- amorphous indium zinc oxide with an atomic In:Zn ratio of 1:5, metal with a share of the trapped electrons at an O vacancy holding one H (charge -1; with two electrons trapped on metals): r2SCAN ΔSCF (remark: not checked against measurements; a learned potential made the glass; most sites may ionize in a larger cell; some sites include a lasting rearrangement of the glass; most sites are probably less stable than at charge +1) scatter (1σ) of the core-level In 3d binding-energy shift (over 10 sites where that is In) 0.13 eV, scatter (1σ) of the core-level Zn 2p binding-energy shift (over 22 sites where that is Zn) 0.34 eV
- amorphous In-Ga-Zn oxide (In:Ga:Zn = 3:1:2), metal with a share of the trapped electrons at interstitial H (charge -1; with two electrons trapped on metals): LAK ΔSCF on r2SCAN geometries (remark: not checked against measurements; a learned potential made the glass; most sites may ionize in a larger cell; some sites aren't minima in HSE06; most sites include a lasting rearrangement of the glass; most sites are probably less stable than at charge +1) scatter (1σ) of the core-level In 3d binding-energy shift (over 34 sites where that is In) 0.31 eV
- amorphous In-Ga-Zn oxide (In:Ga:Zn = 1:4:1), metal atom (of those within 4 Å) whose 1s level changes most at an O vacancy (charge +2): HSE06 ΔSCF on r2SCAN geometries (remark: not checked against measurements; a learned potential made the glass; some sites include a lasting rearrangement of the glass) scatter (1σ) of the core-level In 3d binding-energy shift (over 5 sites where that is In) 0.31 eV
- amorphous multicomponent oxide with In, Ga and Zn cations in a mole ratio of 4:1:1, nearest metal to an H on metal at interstitial H (charge -1): HSE06 ΔSCF on r2SCAN geometries (remark: not checked against measurements; a learned potential made the glass; some sites aren't minima in HSE06; some sites include a lasting rearrangement of the glass; most sites probably have a lower form) scatter (1σ) of the core-level In 3d binding-energy shift (over 15 sites where that is In) 0.19 eV